When the (100) surface of MgHg4Se5 [I-4m2] (4.3 Å film) is calculated with hybrid DFT (HSE06), the ionization potential is 5.97 eV. When rhombohedral LiAuH₂ [No. 166] is calculated with DFT (r2SCAN), the hole mass (harmonic mean over directions) is 0.139 m_e. When hexagonal Sr₃PdAl₃Ge₂ [No. 189] is calculated with DFT (r2SCAN), the elastic constant C33 is 124.3 GPa, the elastic constant C44 is 55.98 GPa, the Poisson's ratio (Hill average) is 0.243, the longitudinal speed of sound in a polycrystal is 4.704 km/s, the transverse speed of sound in a polycrystal is 2.741 km/s and the elastic Debye temperature is 318.0 K. When Ta3MoW2Al2 [I4mm] is calculated with DFT (r2SCAN), the density of states within about 0.4 eV of the Fermi level is 0.655 states/eV per atom, the shear modulus (Hill average) is 82.80 GPa, the Young's modulus (Hill average) is 219.8 GPa, the energy of mixing from Ta2WAl and Mo2WAl in the P4/mmm structure is 18.39 meV/atom, the Poisson's ratio (Hill average) is 0.327 and the longitudinal speed of sound in a polycrystal is 4.910 km/s. When tetragonal SnHg₃S₄ [No. 121] is calculated with r2SCAN+SOC (remark: doubtful: it includes the strain energy of another functional's geometry), the formation energy is -0.21 eV/atom. We ran rVV10 on a 2D form of trigonal SbTeCl [No. 156] (layer count 1) (remark: doubtful) and found that its electron affinity is 5.39 eV. When neutral antisite Ga on the Cu sublattice in tetragonal Pd₆CuGa [No. 123] (pure-element reservoirs, 32-atom supercell) is calculated with hybrid DFT (HSE06) (remark: doubtful: it includes the strain energy of another functional's geometry), the formation energy is -1.81 eV. When a 2D form of monoclinic TiS₂I₂ [No. 12] (2L) is calculated with HSE12s, the ionization potential is 6.42 eV. We ran DFT (PBEsol) on PtAu2Zn [I-4m2] and found that its density of states within about 0.4 eV of the Fermi level is 0.268 states/eV per atom. When rhombohedral PdAuBi₆ [No. 148] is calculated with DFT (PBEsol), the density of states within about 0.2 eV of the Fermi level is 0.511 states/eV per atom, the shear modulus (Hill average) is 12.74 GPa, the Young's modulus (Hill average) is 35.98 GPa, the elastic constant C11 is 94.21 GPa, the elastic constant C12 is 66.84 GPa and the elastic constant C13 is 56.24 GPa. When a neutral N interstitial defect in hexagonal PdCu₃ [No. 194] (24-atom cell, Pd-rich growth conditions) is calculated with DFT (r2SCAN) (remark: doubtful), the formation energy is 1.43 eV. When the (0001) surface plane of rhombohedral Bi₂Se₃ [No. 167] (6.5 Å thick film) is calculated with DFT (r2SCAN), the surface energy is 0.28 J/m2.